We ran r2SCAN on r2SCAN+rVV10 geometries on a T-phase (P42/nmc) HfO2 (101) film with 6 layers of metal ions and vacuum on both sides (indices referred to a 3.6 × 3.6 × 5.2 Å cell, clean surfaces, 1 Ba substituting for Hf and 1 O vacancy per 45 Å² surface cell, dopants in the top cation layer) (remark: the same calculation in r2SCAN+rVV10 missed its lab check; the doped film is only metastable; includes the doped film's leaving its phase with the dopants in the middle) and found that its segregation energy from the film's middle (negative if favorable) is -2.047 eV per Ba.